Calculated properties

a TiRb2F5(100) slab (space group Immm, orthorhombic) (d_slab = 10.0 Å) was studied in optB88-vdW, where its net spin moment equals 0.1 μ_B/atom.

Within DFT-r2SCAN, substitutional vanadium on the Nb site in Mo5Nb4 (space group I4/mmm, tetragonal) (on 1 of 12 sublattice sites) is found to have an a-axis length of 9.624 Å, a c lattice constant of 3.189 Å, an average of the 14 shortest interatomic distances from the doping site of 2.949 Å and a change in cell volume per atom of -0.987 %.

Within r2SCAN+SOC, substitutional W on the Mo site (W(Mo)) in MoTa7 (space group P4/mmm, tetragonal) (on 1 of 4 sublattice sites) is found to have a DOS near EF (about ±0.4 eV) of 1.170 states/eV per atom.

Within vdW-DF-C09, a neutral Al interstitial in La2ScAlO6 (space group R3) (30-atom cell, from the pure elements) (remark: doubtful: it includes the strain energy of another functional's geometry) is found to have a formation energy E_f of 2.1 eV.